Computed values

At the HSE06 + spin-orbit coupling level, holes in Ba2CaWO6 (space group C2/m) shows a Seebeck coefficient (1e+18 cm⁻³ doping, 600 K) of 841 μV K⁻¹, a Seebeck coefficient (1e+19 cm⁻³ doping, 600 K) of 643 μV K⁻¹, a Seebeck coefficient (1e+20 cm⁻³ doping, 600 K) of 444 μV K⁻¹ and a Seebeck coefficient (1e+21 cm⁻³ doping, 600 K) of 246 μV K⁻¹.

At the HSE06 + spin-orbit coupling level, alpha-tin monosulfide (space group Pnma) shows an undoped conductivity σ along lattice vector a divided by scattering time τ at 600 K of 0.0078 ×10¹⁸ per Ω m s, an undoped conductivity σ along lattice vector a divided by scattering time τ at 900 K of 0.12 ×10¹⁸ per Ω m s, an intrinsic b-axis conductivity per unit relaxation time (σb/τ) at T = 600 K of 0.0092 ×10¹⁸ per Ω m s, an intrinsic b-axis conductivity per unit relaxation time (σb/τ) at T = 900 K of 0.14 ×10¹⁸ per Ω m s, a conductivity-to-relaxation-time ratio (undoped, c direction, 600 K) of 0.0057 ×10¹⁸ per Ω m s and a conductivity-to-relaxation-time ratio (undoped, c direction, 900 K) of 0.087 ×10¹⁸ per Ω m s.